{"formula": "HgIn4P4Te", "sg": "R3m", "xc": "MACE-MPA-0 (machine-learned potential)", "arithmetic mean of the Voigt and Reuss shear moduli [GPa]": 20.30, "Young's modulus E in the Hill approximation [GPa]": 54.64, "second-order elastic constant C11 [GPa]": 91.91, "second-order elastic constant C12 [GPa]": 42.55, "second-order elastic constant C13 [GPa]": 38.51, "second-order elastic constant C33 [GPa]": 110.2}